Within DFT (PBEsol), KInS2 [R-3m] ((0001)-plane biaxial strain: +1.5%) is found to have a strain component in the direction normal to (0001) of -1.037 %.

MnO (manganese monoxide) [R-3m] ((0001)-plane biaxial strain: -2%) was studied in DFT (PBE), where its strain component in the direction normal to (0001) equals 2.139 %.

GaAlSb2 [R3m] ((0001)-plane biaxial strain: +2.4%) was studied in DFT (PBEsol), where its strain component in the direction normal to (0001) equals -1.256 %.

GdAgGe [P-62m] ((0001)-plane biaxial strain: +1.6%) was studied in DFT (PBEsol), where its strain component in the direction normal to (0001) equals -1.474 %.

Within PBE+D3(BJ), hexagonal gallium monosulfide ((0001)-plane biaxial strain: -0.8%) is found to have a strain component in the direction normal to (0001) of 0.404 %.

PbSi6C7 [R3m] ((0001)-plane biaxial strain: -0.5%) was studied in DFT (PBEsol), where its strain component in the direction normal to (0001) equals 0.127 %.

Zn2SSe [P3m1] (-0.5% biaxial strain in the (0001) plane) was studied in DFT (PBE), where its strain component in the direction normal to (0001) equals 0.283 %.

trigonal tellurium [P3_221] ((0001)-plane biaxial strain: -1.6%) was studied in r2SCAN+D3(BJ), where its strain component in the direction normal to (0001) equals 1.022 %.

8H-carborundum ((0001)-plane biaxial strain: -1.5%) was studied in DFT (PBE), where its strain component in the direction normal to (0001) equals 0.317 %.

MgMn6Sn6 [P6/mmm] ((0001)-plane biaxial strain: -1%) was studied in DFT (PBEsol), where its strain component in the direction normal to (0001) equals 0.502 %.

Within DFT (PBEsol), InGa2Bi3 [P3m1] (-1.6% biaxial strain in the (0001) plane) is found to have a strain component in the direction normal to (0001) of 1.194 %.

Within DFT (PBE), Cs6OCl4 [R-3c] ((0001)-plane biaxial strain: +1%) is found to have a strain component in the direction normal to (0001) of -0.541 %.

Within rev-vdW-DF2, HfReS2Se2 [P-6m2] ((0001)-plane biaxial strain: +1.2%) is found to have a strain component in the direction normal to (0001) of -0.332 %.

Ti3C2Si MAX phase ((0001)-plane biaxial strain: +0.8%) was studied in DFT (PBEsol), where its strain component in the direction normal to (0001) equals -0.459 %.

Within DFT (PBE), Sn3GeSi [R3m] (-1% biaxial strain in the (0001) plane) is found to have a strain component in the direction normal to (0001) of 0.602 %.

Within PBE+D3(BJ), VSSe [P3m1] ((0001)-plane biaxial strain: +1.6%) is found to have a strain component in the direction normal to (0001) of -1.265 %.

Eu2GaAl3 [R-3m] (-2.25% biaxial strain in the (0001) plane) was studied in DFT (PBEsol), where its strain component in the direction normal to (0001) equals 1.231 %.

TaNbN2 [P-6m2] ((0001)-plane biaxial strain: +3%) was studied in DFT (PBEsol), where its strain component in the direction normal to (0001) equals -1.634 %.

SiSn [P3m1] ((0001)-plane biaxial strain: -1.5%) was studied in DFT (PBE), where its strain component in the direction normal to (0001) equals 0.855 %.

Within PBE+D3(BJ), Mo2SeTe3 [P3m1] ((0001)-plane biaxial strain: -0.75%) is found to have a strain component in the direction normal to (0001) of 0.344 %.

Within DFT (PBEsol), Fe2S3O12 [R-3] (+1% biaxial strain in the (0001) plane) is found to have a strain component in the direction normal to (0001) of -0.922 %.

Ge3Si3N8 [R3] ((0001)-plane biaxial strain: +0.5%) was studied in DFT (PBE), where its strain component in the direction normal to (0001) equals -0.231 %.

Within rev-vdW-DF2, Ge2Y2Te5 [P-3m1] ((0001)-plane biaxial strain: +1.5%) is found to have a strain component in the direction normal to (0001) of -1.002 %.

TlBiSe2 (thallium bismuth diselenide) [R-3m] ((0001)-plane biaxial strain: +2.4%) was studied in DFT (PBEsol), where its strain component in the direction normal to (0001) equals -2.832 %.

Within PBE+D3(BJ), tsumoite (bismuth monotelluride) ((0001)-plane biaxial strain: -0.5%) is found to have a strain component in the direction normal to (0001) of 0.551 %.

InGaS3 [R3c] ((0001)-plane biaxial strain: +3%) was studied in r2SCAN meta-GGA, where its strain component in the direction normal to (0001) equals -2.039 %.

Within PBE+D3(BJ), In3GaSe3S [P3m1] (+1% biaxial strain in the (0001) plane) is found to have a strain component in the direction normal to (0001) of -0.734 %.

Within DFT (PBE), CoZnOTe [R3m] ((0001)-plane biaxial strain: -0.5%) is found to have a strain component in the direction normal to (0001) of 0.465 %.

Within DFT-LDA, Mg2ZnO3 [P-3m1] ((0001)-plane biaxial strain: +1%) is found to have a strain component in the direction normal to (0001) of -0.566 %.

Within r2SCAN meta-GGA, ZrTa2C3 [P-3m1] (+2.4% biaxial strain in the (0001) plane) is found to have a strain component in the direction normal to (0001) of -1.496 %.

Within r2SCAN meta-GGA, Ca7La [P-6m2] (-1% biaxial strain in the (0001) plane) is found to have a strain component in the direction normal to (0001) of 0.254 %.

Within DFT (PBEsol), La2CdMoO6 [R-3] ((0001)-plane biaxial strain: -1%) is found to have a strain component in the direction normal to (0001) of 1.066 %.